[RPBE//rev-vdW-DF2] COOH adsorbed on Rh(111) precovered with 1.3 acac per nm², 1.57 nm² cell, acac: acetylacetonate (remark: the same calculation in rev-vdW-DF2 missed its lab check on clean surfaces): formation energy referenced to gas-phase H2O, CH4 and H2 = 1.90 eV
[r2SCAN] TiSi2 (space group Cmcm), La on Si's site, the lowest of the inequivalent sites: La Bader charge = 0.56 e, La magnetic moment = 0 μ_B, relaxation volume ΔV_rel = 25.1 Å^3, shortest La-Ti interatomic distance = 2.77 angstrom, shortest La-Si interatomic distance = 2.80 angstrom